DFT results

When niobium(III) nitride in Fm$\bar{3}$m (uniaxial tension along [111] superimposed on a constant hydrostatic tensile stress of 2 GPa, other stress components relaxed, stress and strain relative to the hydrostatic state) is calculated with r2SCAN meta-GGA (remark: in r2SCAN the structure is unstable, or nearly so, even before it's strained), the true tensile stress (at 45% tensile strain) is 97.1 GPa, the true tensile stress (at 47.5% tensile strain) is 98.4 GPa, the true tensile stress (at 50% tensile strain) is 98.8 GPa, the true tensile stress (at 52.5% tensile strain) is 98.8 GPa, the true tensile stress (at 55% tensile strain) is 98.4 GPa and the true tensile stress (at 57.5% tensile strain) is 97.4 GPa.